Simulation summary

Task: estimate the PBEsol on HSE06 geometries result for Mn on Ga's site next to Sn on Ga's site in wurtzite GaN (P63mc) (charge 0, spin 5/2, about C1 symmetry, nucleus: Ga with 4 N at 1.90 to 1.96 Å, 3.17 Å from the atom with the most spin, mean of 2 alike) (remark: the isotropic part lacks core polarization).
Answer: gallium-69 contact hyperfine constant 12.7 MHz and dipolar hyperfine coupling T(⁶⁹Ga) (A∥ = A_iso + 2T) 0.66 MHz